Simulation summary

Task: estimate the HSE06 result for SrCdBiF (P4/nmm).
Answer: cell length a 4.531 Å, c-axis lattice parameter 9.691 Å, calculated density 7.146 g/cc, mean nearest-neighbor separation 2.778 Å, shortest Cd–neighbor distance in the first coordination shell 2.986 Å and first-shell Cd bond distance (max.) 3.204 Å

Q: What does r2SCAN give for ZrTiGe (P-62m, no. 189)?
A: The cell length a is 7.095 Å, the c-axis lattice parameter is 3.740 Å, the calculated density is 6.468 g/cc and the mean nearest-neighbor separation is 2.697 Å.

Q: What does r2SCAN give for CoPtCu2 (C2/m, no. 12)?
A: The cell length a is 4.548 Å, the lattice constant b is 2.626 Å, the c-axis lattice parameter is 8.611 Å, the calculated density is 12.50 g/cc, the mean nearest-neighbor separation is 2.553 Å and the mean Co–neighbor distance (12 nearest neighbors) is 2.577 Å.

Task: estimate the r²SCAN+rVV10 result for MgSbO2F (P2_1/m, no. 11) (uniaxially strained by -2% along [001]).
Answer: cell length a 4.727 Å, lattice constant b 3.921 Å, c-axis lattice parameter 7.045 Å, calculated density 5.015 g/cc, mean nearest-neighbor separation 1.957 Å and shortest Mg–neighbor distance in the first coordination shell 1.881 Å